Simulation summary

## strontium zirconium selenide (SrZr2Se4) (Cmcm)
r²SCAN+rVV10 results
electronic DOS at the Fermi energy: 0.36 per eV per atom

## intermetallic Ta2RhGa3 (P6_3/mmc)
r²SCAN results
perceptual lightness L*: 74
a* coordinate in CIELAB color space: 5
CIELAB yellow-blue coordinate b*: -3
chroma in the CIE L*a*b* colour space: 6